Simulation summary

CuIn2SbSe2 [I-4m2] | MACE-MPA-0 (machine-learned potential) | incompressibility 46 GPa
MgAlB4 [P6/mmm] | r2SCAN | mean atomic volume 9 A^3/atom
HfTe2I2 [P-1] | rev-vdW-DF2 | hole eff. mass (directional harmonic avg.) 0.724 mₑ
AuAlTe2 [I-42d] | PET-OMat-S (machine-learned potential) | ΔEf -0.3 eV/atom
Hf3S5Se [R3] | rMS-RPBEl | electron band mass 0.58 mₑ
Mg2SnSe4 [Fd-3m] | HSE06 | electron band mass 0.06 mₑ
C6H2F4O2 [P21/c], +2% biaxial strain in the (010) plane | rVV10 | mean atomic volume 11 A^3/atom
NaZnPbSb [F-43m] | LAK | mean atomic volume 29 A^3/atom
Sc3AsSeS [Imm2], -1.5% biaxial strain in the (001) plane, other dimensions held | r2SCAN | DOS within ~0.2 eV of EF 0.432 states/eV per atom | total energy per atom referenced to zero strain 6.427 meV per atom | average in-plane stress (σxx + σyy)/2 (tensile > 0) -3.663 GPa
Au2HgSiSe4 [Pmn21] | r2SCANh | theoretical min. direct gap 1.521 eV | median optical excitation energy 4.962 eV
Sr2CdO3 [I4/mmm] | PBEsol | Hill-averaged shear modulus GH 55.92 GPa | modulus of elasticity (Hill average) 141.3 GPa | elastic modulus C11 166.6 GPa | elastic modulus C12 68.18 GPa | elastic modulus C13 59.18 GPa
V2TiSi2C5 [P3m1] | MS1 | DOS within ~0.2 eV of EF 0.347 states/eV per atom
ScWNi [Imma] | MACE-MPA-0 (machine-learned potential) | wavenumber of the lowest-lying optical phonon at the Brillouin zone centre (negative if imaginary) 46.16 cm⁻¹
Hf5In2N3 [R-3m] | N12 | mean atomic volume 15 A^3/atom
Ga2S2Te [I41md], -0.5% uniaxial strain along [100] | DSH | theoretical energy gap 3.5 eV
Ir2Co3PtAl2 [Pmmm] | PBEsol | polycrystalline longitudinal sound velocity 5.108 km/s | polycrystalline shear wave velocity 2.657 km/s | Debye temperature derived from elastic moduli 379.7 K